compound; system; method; average O-Al bond length to the surface before the kick [Å]; net atomic charge from Bader analysis of the O atom about to be kicked [e]; mean partial charge from Bader analysis on the aluminum attached to it before momentum transfer [e]
initially clean Al(110) surface with O at a coverage of 8.9 × 10¹⁴ cm⁻²; recoil ejection of O from the surface, 0.90 nm² slab at 0 K, outermost O launched along the outward normal, 2 bonds to substrate Al; r2SCAN; 1.69; -1.65; 2.36